Simulation summary

DFT-r2SCAN run on tetragonal CaMgTe2 (P-4m2) (remark: doubtful: the cell and its end members may not have kept one structure) finished: energy of mixing from MgTe and CaTe in the F-43m structure = 29.31 meV/atom